First-principles data

Mo2Si2O7 (P2_1/c, no. 14); r2SCAN+U; density ρ 4.66 g/cm3; E_compound − E_competing phases 15 meV per atom
RuAl2Si (C2/m, no. 12); r²SCAN; density ρ 5.17 g/cm3; E_compound − E_competing phases 58 meV per atom; energy of cohesion 5.06 eV/atom; DOS(EF) 0.17 per eV per atom
TaVS6 (Pm); r²SCAN; density ρ 4.73 g/cm3; E_compound − E_competing phases 48 meV per atom; energy of cohesion 4.63 eV/atom; DOS(EF) 0.21 per eV per atom
TiFeZn (P3m1, no. 156); r²SCAN; density ρ 6.67 g/cm3; E_compound − E_competing phases 36 meV per atom; energy of cohesion 3.83 eV/atom; DOS(EF) 0.58 per eV per atom
Ni2SnRuO6 (R3, no. 146); r2SCAN+U+rVV10; density ρ 6.85 g/cm3; E_compound − E_competing phases 66 meV per atom; DOS(EF) 0.18 per eV per atom
MnHfTi4N5 (P4/nmm); GGA-PBEsol; density ρ 7.57 g/cm3; E_compound − E_competing phases 45 meV per atom; DOS(EF) 0.46 per eV per atom
BaCaY2S5 (P2_1/m, no. 11); r²SCAN; density ρ 3.66 g/cm3; energy of cohesion 5.43 eV/atom
Mn3Ni2Si (Fd-3m, no. 227); r²SCAN; density ρ 6.77 g/cm3; E_compound − E_competing phases -40 meV per atom; energy of cohesion 4.35 eV/atom; DOS(EF) 0.53 per eV per atom
V4Ga3Ge (P4/mmm); GGA-PBEsol; density ρ 7.44 g/cm3; E_compound − E_competing phases 154 meV per atom; DOS(EF) 0.87 per eV per atom
In2TeSe2 (I4_1md, no. 109); r2SCAN+rVV10; density ρ 5.04 g/cm3; E_compound − E_competing phases 8 meV per atom; energy of cohesion 3.20 eV/atom
Mn2NbAl (Fm-3m, no. 225); GGA-PBEsol; density ρ 7.32 g/cm3; E_compound − E_competing phases 20 meV per atom; DOS(EF) 0.75 per eV per atom
Ca3TiO5 (P2_1/c, no. 14), ISPIN = 1; r²SCAN; density ρ 3.56 g/cm3; energy of cohesion 6.09 eV/atom
InSi6 (P-3m1); r²SCAN; density ρ 3.15 g/cm3; E_compound − E_competing phases 10 meV per atom; energy of cohesion 4.33 eV/atom; DOS(EF) 0.08 per eV per atom
Zn2ZrGeN4 (Pc, no. 7); r²SCAN; density ρ 6.14 g/cm3; E_compound − E_competing phases 18 meV per atom; energy of cohesion 4.67 eV/atom
SrZnSnSe4 (Pnnm, no. 58); r²SCAN; density ρ 4.90 g/cm3; energy of cohesion 3.48 eV/atom [lab value: SrZnSnSe4 (orthorhombic): density 5.009 g/cm³ (X-ray density)]
Ag5PO4 (P2); r2SCAN+rVV10; density ρ 7.43 g/cm3; E_compound − E_competing phases 40 meV per atom; energy of cohesion 4.04 eV/atom; DOS(EF) 0.05 per eV per atom
ScAlSiO5 (P2_1/c, no. 14); r2SCAN+rVV10; density ρ 3.33 g/cm3; E_compound − E_competing phases 30 meV per atom; energy of cohesion 6.80 eV/atom
Sr3LaScN4 (P2_1/c, no. 14); r²SCAN; density ρ 4.71 g/cm3; E_compound − E_competing phases 163 meV per atom; energy of cohesion 4.65 eV/atom
LaW2N3 (I-4m2); r²SCAN; density ρ 10.50 g/cm3; E_compound − E_competing phases 217 meV per atom; energy of cohesion 6.51 eV/atom; DOS(EF) 0.23 per eV per atom
Sc5Ge2 (Pnma, no. 62); r²SCAN; density ρ 4.02 g/cm3; E_compound − E_competing phases 60 meV per atom; energy of cohesion 4.63 eV/atom; DOS(EF) 0.39 per eV per atom
Na2TcPb (P4/mmm); r²SCAN; density ρ 5.77 g/cm3; E_compound − E_competing phases 336 meV per atom; energy of cohesion 2.66 eV/atom; DOS(EF) 0.56 per eV per atom
sulfur (P3_221, no. 154); rev-vdW-DF2; density ρ 2.25 g/cm3; E_compound − E_competing phases 17 meV per atom [lab value: S (octahedral (orthorhombic), Fddd): density 2.07 g/cm³ (273 K)]
hieratite (potassium hexafluorosilicate); r²SCAN; density ρ 2.82 g/cm3; E_compound − E_competing phases -73 meV per atom; energy of cohesion 4.71 eV/atom [lab value: density 2.665 g/cm³ (hieratite, synthetic)]
BiTi2O6 (P-1, no. 2); r2SCAN+rVV10; density ρ 6.03 g/cm3; E_compound − E_competing phases 16 meV per atom; energy of cohesion 5.92 eV/atom